Calculated properties

Formula; Symmetry; Case; Method; Remark; Result
LuIr3B2; P6/mmm; Sr substituting for Lu, 1 in 6; r2SCAN+SOC; -; density of states N(E) averaged over approximately E_F ± 0.4 eV 0.319 states/eV per atom
InGa4Al; C2/m; (100) surface, 10.2 Å film; DFT-HSE06; doubtful; density of states N(E) averaged over approximately E_F ± 0.2 eV 0.328 states/eV per atom
HfTaSe2Te2; #8; isolated sheet, 1L nanosheet; HSE03; -; calculated bandgap energy 0.00 eV
ordered Ni2AlSi2.5Ge0.5; #1; -; DFT-HSE06; -; atomic volume 13.1 Å3/atom
Ru2PtCuAl2(010) slab; #65; d_slab = 12.6 Å; mBEEF; -; work function 5.00 eV
Hf4MoC5; R-3m; neutral C interstitial, 30-atom cell, from the pure elements; DFT-r2SCAN; -; E_f 4.43 eV
tetragonal Ag2CdI4(101) slab; #121; d_slab = 22.7 Å; DFT-r2SCAN; -; surface formation energy 0.11 J m-2
In4B4P2SbAs5; I-42m; -; DFT-HSE06; doubtful: it includes the strain energy of another functional's geometry; formation energy from the elements 0.08 eV atom⁻¹